Calculated properties

GdHfN<sub>2</sub> (space group Fd-3m, #227) | PBE | net magnetic moment: 0.00 μB/atom
Rb<sub>2</sub>CoPdF<sub>6</sub> (space group Fm-3m, #225) | r²SCAN+U | net magnetic moment: 0.10 μB/atom